Simulation summary

Ca4N2HBr (R-3m, No. 166) / PBEsol / formation energy -1.21 eV atom⁻¹
Li2GeSe2Te (Imm2, No. 44), under biaxial strain of +1.5% in the (001) plane / r2SCAN / static relative permittivity 8.4
FeTa5 (P4/mmm, No. 123), under biaxial strain of -2.4% in the (100) plane / PET-OMat-S (machine-learned potential) (remark: without LO-TO splitting) / highest phonon wavenumber at q = 0 (without LO–TO splitting) 219 1/cm
MoV2HfO6 (R3, No. 146) / r²SCAN+D3(BJ) (remark: doubtful) / maximum spin magnetic moment on a single atom 2.003 μB
CdBeGeS3O (P1, No. 1) / HSE06 / average volume per atom 18.8 Å^3/atom
NbOClBr2 (C2, No. 5) / rVV10 / K0 21 GPa
Ta4Zr4Se3S (I4mm, No. 107), at the lattice parameters of Ti4Ta4Se3S / vdW-DF3-opt2 / near-Fermi-level density of states (DOS, window half-width ≈ 0.4 eV) 0.497 states/eV per atom
SnHfSe3Te (P3m1, No. 156) / MS0 / near-Fermi-level density of states (DOS, window half-width ≈ 0.2 eV) 0.106 states/eV per atom
TiHf2Li (P4/mmm, No. 123) / HISS / near-Fermi-level density of states (DOS, window half-width ≈ 0.2 eV) 0.488 states/eV per atom / avg. Fermi velocity vF 3.184 10⁵ m/s / isotropic shear modulus μ (Hill approximation) 46.72 GPa / Young's modulus (Voigt–Reuss–Hill average) 112.7 GPa / elastic modulus C11 165.0 GPa / elastic modulus C12 17.07 GPa
TaNb2Co2Mo (Cmmm) / r2SCAN / min. optical phonon freq. at Γ (imag. as negative) 67.70 1/cm
ScYSrTe4 (P2/m, No. 10), under biaxial strain of +1.6% in the (001) plane / DD-RSH-CAM / calculated min. direct gap 1.623 eV
Ga2NiO4 (P-3m1, No. 164) / HSE06 / maximum spin magnetic moment on a single atom 1.754 μB